| formula | space group | system | method | remark | γ_surf [J m-2] |
|---|---|---|---|---|---|
| (101̄0)-oriented Co1 Ir1 Ta1 surface | P6₃/mmc, No. 194 | film thickness 7.3 Å | PET-OMat-S (machine-learned potential) | - | 2.39 |
| (112̄0)-oriented calcium zirconate surface | R3c, No. 161 | film thickness 11.3 Å | WC | doubtful: it includes the strain energy of another functional's geometry | 1.26 |
| (001)-oriented Co1 Ge1 Hf1 surface | Pnma, No. 62 | film thickness 7.1 Å | hybrid DFT (HSE06) | doubtful: it includes the strain energy of another functional's geometry | 2.42 |
| (010)-oriented S1 Te2 Zn3 surface | Imm2, No. 44 | film thickness 12.4 Å | hybrid DFT (HSE06) | - | 0.25 |